the reaction RuF5* + Zn* → RuF4* + ZnF* on Ru(0001) precovered with 15.7 Zn per nm², 1.02 nm² cell; RPBE//rev-vdW-DF2 (remark: an adsorbed state may be short-lived; it may split as it lands; the barrier may be too low, as DFT didn't follow the whole path; no saddle, as the path falls straight to the products); forward barrier on the proposed reaction coordinate, measured from the reactants adsorbed apart from each other 0.30 eV